{"compound": "W₅Se₂", "space_group": "I4/mmm", "method": "r2SCAN+D3(BJ)", "density of states N(E) averaged over approximately EF ± 0.2 eV [states/eV per atom]": 0.486, "Voigt–Reuss–Hill shear modulus [GPa]": 43.70, "Young's modulus (Voigt–Reuss–Hill average) [GPa]": 116.8, "C11 [GPa]": 348.8, "C12 [GPa]": 82.28, "C13 [GPa]": 57.59}
{"compound": "GaScY₂N₄", "space_group": "C2/m", "method": "LAK", "electron effective mass [m₀]": 0.34}